Task: estimate the DFT (r2SCAN) result for monoclinic Ag2 Na2 S4 Th1 [C2/m].
Answer: volume per atom 23.2 Å3/atom

Q: What does r²SCAN+rVV10 give for orthorhombic Ag1 Pu1 Rb1 Se3 [Cmcm]?
A: The electron effective mass mn* (density of states) is 7.2 m0, the effective density of states in the conduction band at 300 K is 4.9e+20 cm⁻³, the spacing of the two lowest conduction bands in the spin channel of the CBM is 0.00 eV, the hole effective mass is 1.8 m0, the hole DOS mass mdh is 2.9 m0 and the VB effective density of states at 300 K is 1.3e+20 cm⁻³.

Q: What does hybrid DFT (HSE06) give for YGeS3 [P21/c]?
A: The calculated bandgap energy is 2.80 eV.

Task: estimate the r²SCAN+rVV10 result for triclinic C15H18N2O2 [P1].
Answer: me* (7° from [100]) 4.1 m0, me* at 23° from b 13 m0 and me* at 16° from the ab-plane normal 20 m0

Task: estimate the DFT (r2SCAN) result for BaZn3 [Pmmn].
Answer: dNN(Zn–Zn) 2.58 Å and dNN(Ba–Zn) 3.45 Å

Q: What does DFT (r2SCAN) give for SrCaAl [Cmcm]?
A: The lightness (L*) is 80, the a* is 1, the CIE b* is 3 and the CIELAB chroma C* is 4.

Q: What does r²SCAN+rVV10 give for rhombohedral Ge3 La8 S1 Te4 [R-3m]?
A: The density of states at the Fermi level with spin-orbit coupling is 0.32 per eV per atom.

Q: What does r²SCAN+rVV10 give for triclinic C10H12N4O2SZn [P-1]?
A: The average partial charge on zinc by Bader partitioning is 1.26 e, the average partial charge on carbon by Bader partitioning is 0.43 e, the average partial charge on oxygen by Bader partitioning is -1.28 e, the average partial charge on nitrogen by Bader partitioning is -1.07 e, the average partial charge on hydrogen by Bader partitioning is 0.13 e and the average partial charge on sulfur by Bader partitioning is -0.26 e.

Task: estimate the DFT (r2SCAN) result for LaPt2Al [P63/mmc].
Answer: DOS at EF 0.46 per eV per atom

Task: estimate the DFT (r2SCAN) result for hexagonal Ga1 Mg14 Sb1 [P-6m2].
Answer: zz component of the Ga electric-field-gradient tensor in its principal axis system 0.05 ×10²¹ V/m², EFG asymmetry parameter η at the Ga site 0.00, magnitude of e²qQ/h at the Ga site 0.206 MHz, highest NQR transition frequency for Ga 0.103 MHz, zz component of the Sb electric-field-gradient tensor in its principal axis system 8.06 ×10²¹ V/m² and EFG asymmetry parameter η at the Sb site 0.00

Q: What does hybrid DFT (HSE06) give for tetragonal Bi1 Fr2 Sb1 Sr2 [P4mm]?
A: The calculated smallest direct band-gap energy Eg,dir is 1.42 eV, the calculated band gap including spin-orbit coupling is 0.97 eV and the calculated Eg^dir (with SOC) is 0.97 eV.

Task: estimate the DFT (r2SCAN) result for tetragonal Au1 In1 Ti1 Zr1 [P4mm].
Answer: volume per atom 19.4 Å3/atom

Task: estimate the r²SCAN+rVV10 result for monoclinic C8H12N6O6 [P21/c].
Answer: ΔHf -0.50 eV atom⁻¹

Q: What does DFT (r2SCAN) give for tetragonal Al3 Sc12 Zn1 [P4/mmm]?
A: The N_3d(EF) of Sc in states/(eV·Sc atom) is 0.97, the N_3d(EF) of Zn in states/(eV·Zn atom) is 0.016 and the N_3p(EF) of Al in states/(eV·Al atom) is 0.18.

Task: estimate the DFT (r2SCAN) result for orthorhombic Mo5 Ta1 W6 [Immm].
Answer: dNN(W–Mo) 2.72 Å and dNN(Ta–W) 2.76 Å

Q: What does DFT (r2SCAN) give for Ca2Si3 [Cmcm]?
A: The absorptive part of the interband relative permittivity at 3 eV is 12 and the absorptive part of the interband relative permittivity at 5 eV is 7.1.

Q: What does r²SCAN+rVV10 shifted to the HSE06 gap give for monoclinic Br3 Ga1 Na1 [P21/m]?
A: The zero-frequency electronic refractive index is 1.84, the electronic contribution to the dielectric constant is 3.39, the 589 nm refractive index is 1.89, the optical birefringence (λ → ∞) is 0.017, the birefringence at 589 nm is 0.021 and the Abbe no. is 22.

Task: estimate the DFT (r2SCAN) result for cubic Ag1 Zn2 Zr1 [Fm-3m].
Answer: volume per atom 16.6 Å3/atom

Q: What does DFT (r2SCAN) give for triclinic Cu1 O6 Y3 [P-1]?
A: The energy offset between the first and second valence bands is 0.11 eV.

Task: estimate the DFT (r2SCAN) result for cubic Cu1 Rh1 Zn2 [Fm-3m].
Answer: absorptive part of the interband relative permittivity at 3 eV 8.1 and absorptive part of the interband relative permittivity at 5 eV 8.1

Task: estimate the DFT (r2SCAN) result for orthorhombic Ba2 Cu1 Ge1 Si2 [Fmmm].
Answer: lightness (L*) 70, a* -2, CIE b* 2 and CIELAB chroma C* 3

Q: What does DFT (r2SCAN) give for monoclinic Ga4 Sn2 Sr3 [C2/m]?
A: The plasma frequency is 2.78 eV, the RMS Fermi velocity is 5.60 ×10⁵ m/s, the ρλ is 37.3 ×10⁻¹⁶ Ω m², the minimum plasma frequency is 2.40 eV, the largest principal value of ωp is 3.04 eV and the ρ × λ (best axis) is 30.0 ×10⁻¹⁶ Ω m².

Task: estimate the DFT (r2SCAN) result for rhombohedral Ir1 Rh3 Y2 [R-3m].
Answer: zz component of the Y electric-field-gradient tensor in its principal axis system 0.56 ×10²¹ V/m², EFG asymmetry parameter η at the Y site 0.00, zz component of the Rh electric-field-gradient tensor in its principal axis system -6.93 ×10²¹ V/m² and EFG asymmetry parameter η at the Rh site 0.09

Task: estimate the DFT (r2SCAN) result for Sr2PdAg3Sn4 [P-4m2].
Answer: absorptive part of the interband relative permittivity at 0.5 eV 58, absorptive part of the interband relative permittivity at 0.75 eV 36, absorptive part of the interband relative permittivity at 1 eV 35, absorptive part of the interband relative permittivity at 1.25 eV 17, absorptive part of the interband relative permittivity at 1.5 eV 14 and absorptive part of the interband relative permittivity at 2 eV 7.2

Task: estimate the r²SCAN+rVV10 result for orthorhombic Ba2 Bi2 Cd1 [Ibam].
Answer: average partial charge on barium by Bader partitioning 1.29 e, average partial charge on cadmium by Bader partitioning 0.06 e and average partial charge on bismuth by Bader partitioning -1.32 e

Q: What does r²SCAN+rVV10 give for C12H11CdCl2N5O3 [P-1]?
A: The zz component of the Cd electric-field-gradient tensor in its principal axis system is 7.60 ×10²¹ V/m² and the EFG asymmetry parameter η at the Cd site is 0.30.

Q: What does r²SCAN shifted to the HSE06 gap give for rhombohedral Cs2 F12 In3 Li1 [R-3m]?
A: The threshold energy for direct absorption of 1 per micrometer is 6.93 eV, the calculated E_onset − Eg is 0.38 eV, the threshold energy for direct absorption of 10 per micrometer is 7.64 eV, the direct contribution to the absorption coefficient at 589 nm is 0.00 per μm and the ideal solar cell efficiency η (thickness L = 0.5 μm, direct absorption) is 0.0 %.

Task: estimate the DFT (r2SCAN) result for rhombohedral In1 O12 P3 Zr2 [R-3c].
Answer: bulk modulus divided by modulus of rigidity 2.52, speed of longitudinal sound waves 7.30 km/s, speed of sound (transverse waves) 3.72 km/s, mean sound speed 4.16 km/s, characteristic Debye temperature Θ 504 K and κ_min 1.4 W/m-K

Q: What does DFT (r2SCAN) give for rhombohedral Pd2 Rb1 S3 [R-3m]?
A: The me* in the ab plane is 0.40 m0 and the effective electron mass in the c direction is 1.2 m0.

Q: What does r²SCAN+rVV10 give for C22H24N2O6S [P1]?
A: The stiffness coefficient c45 is -1.1 GPa, the stiffness coefficient c46 is -1.8 GPa and the stiffness coefficient c56 is -0.4 GPa.

Task: estimate the r²SCAN + SOC result for tetragonal Na1 P1 Zn1 [P4/nmm].
Answer: r2SCAN band gap with spin-orbit coupling 1.20 eV

Q: What does r²SCAN+U give for monoclinic Cu1 O4 P1 Tl1 [C2/c]?
A: The dNN(P–O) is 1.51 Å, the dNN(Cu–O) is 1.92 Å and the dNN(Tl–O) is 2.58 Å.